Computed values

According to r²SCAN with HSE06 band edges, the point defect Cl_O in monoclinic Sr2Hf3O8 (No. 12) (4i site at (0.4, 0, 0.54)) (remark: further charges may be stable) has a PL band width W(300 K) for hole capture by the 0 state of 0.67 eV.
At the r²SCAN+rVV10 level, a randomly substituted solid solution of GexCu1−xSe (x = 0.938) (No. 62) shows a volume of 24 Å^3/atom.
According to HSE06, the (111) face of cubic SrCaAuBi (No. 216) (outermost layer half a layer of Au, subsurface Sr, from the bulk band edges) has an E_vac − E_CBM of 2.3 eV.
At the r2SCAN level, the (0001) face of trigonal CaIr2O6 (No. 162) (outermost layer half a layer of Ca, subsurface 3 O) shows a magnetic moment within the atomic spheres of the uppermost Ir atoms of 0.67 Bohr magnetons.
According to r²SCAN with HSE06 band edges, Si on As's site in BiAsO4 (P21/c) (in the growth that favours it most) (remark: further charges may be stable) has a ΔE_f(q = +1) with the Fermi energy at the VBM of 1.90 eV, a ΔE_f(q = 0) with the Fermi energy at the VBM of 1.76 eV and a ΔE_f(q = -1) with the Fermi energy at the VBM of 2.77 eV.
At the HSE06 level, the point defect Al_Ge in magnesium metagermanate ilmenite (remark: further charges may be stable) shows a (0/-1) level relative to the valence band maximum of 0.98 eV and a (0/-1) level's depth below the conduction band minimum of 4.96 eV.
According to r2SCAN, Al and Ti on each other's sites in AlTi3N4 (Pm-3m) (charge: 0) has an antisite pair formation energy (nearby sites) of -1.74 eV.
At the r²SCAN+rVV10 level, the point defect V_Sb[0] in tetragonal ZnSiSb2 (No. 122) (in the antimony-rich limit) (remark: ends as Zn on Sb's site beside a vacancy of Zn) shows an E_f of 2.3 eV.
According to DD-RSH-CAM, the point defect H_i in orthorhombic MgSn2O5 (No. 63) has a (+1/0) level relative to the valence band maximum of 5.18 eV and a (+1/0) level's depth below the conduction band minimum of 0.05 eV.
According to HSE06, the (100) face of orthorhombic inverse perovskite Sr3SiO (outermost layer 2 Sr, subsurface Si, from the bulk band edges) has an E_vac − E_CBM of 1.1 eV.
According to r²SCAN+rVV10, a randomly substituted solid solution of Mo(Se1−xTex)2 (x = 0.75) (No. 194) has an alloy formation energy relative to the end members of 11.2 meV/atom, a mixing enthalpy interaction parameter of 0.090 eV per shared site, a ρ of 7.36 g/cm³ and an excess volume relative to Vegard's law of 1.0 %.
At the r2SCAN level, the (101) face of tetragonal Mg4Rh3Cu (No. 139) (outermost layer Mg, subsurface Rh, Mg and Rh and, on the other side, outermost layer Cu, subsurface Mg) shows a γ_avg of 1.68 J/m^2 and a directionally averaged mean tensile surface stress f of 1.3 N/m.